DFT results

zb-AlN:Be,Ge with Be on 25% and Ge on 25% of cation sites, fully relaxed, single Al24Be12Ge12N48 SQS by r2SCAN+rVV10 → Al effective coordination number 3.9, mean bond length of aluminum atoms 1.876 Å, Ge effective coordination number 3.9, mean bond length of germanium atoms 1.862 Å, Be effective coordination number 3.8, mean bond length of beryllium atoms 1.795 Å
rock salt-type AlN:Mg,Ge (12.5% Mg, 12.5% Ge, relative to all cations), fully relaxed, single Al36Mg6Ge6N48 SQS by r2SCAN+rVV10 → Al effective coordination number 5.9, mean bond length of aluminum atoms 2.030 Å, Ge effective coordination number 5.9, mean bond length of germanium atoms 2.011 Å, Mg effective coordination number 6.0, mean bond length of magnesium atoms 2.113 Å